Computed values

compound	symmetry	case	theory	remark	result
C20H8S2	P21/c	-	rVV10	-	E_f -0.04 eV/atom
Hf3Ta4N7	C2/m	-	r²SCAN	-	D(E) averaged from about 0.4 eV below to about 0.4 eV above EF 0.239 states/eV per atom; Voigt–Reuss–Hill shear modulus 135.7 GPa; polycrystalline Young's modulus (Hill) 351.6 GPa; Poisson's ratio (Voigt–Reuss–Hill average) 0.295; polycrystalline P-wave velocity 5.687 km/s; aggregate shear-wave velocity VS 3.065 km/s
Pb2Sn2MgCdSe6	C2	-	optB88-vdW	doubtful: it includes the strain energy of another functional's geometry	E_f -0.69 eV/atom
Li2HPSe4	P1	-	evGW@r2SCAN	-	calculated band gap 3.76 eV
Zr2Nb4FeAs2	Amm2	-	SevenNet-0 (machine-learned potential)	-	K0 145 GPa
Co2PdFe4	I4mm	under biaxial strain of +1.6% in the (110) plane	GGA-PBEsol	-	magnetic moment 2.04 μ_B/atom
FeIr2Zn	P4/mmm	+1% biaxial strain in the (001) plane	MVS	-	magnetic moment 0.02 μ_B/atom
Na2Se5	C2/m	+2.25% [001]/[010] shear strain	HSE	-	threshold energy for strong absorption (10 per micrometer) 2.011 eV; reflectance (589 nm) 34.95 %; refractive index at 589 nm 3.796; extinction coefficient κ (λ = 589 nm) 0.584; refractive index at 193 nm 1.461; extinction coefficient κ (λ = 193 nm) 1.481